Simulation summary

Within DFT-HSE06, WNbVCrC3 in Pm (remark: doubtful: the cells may be in different spin or electronic states, so their differences needn't come from the stated change) is found to have a WNbV2C3–WNbCr2C3 mixing energy (R3m endmembers as reference) of 97.76 meV/atom.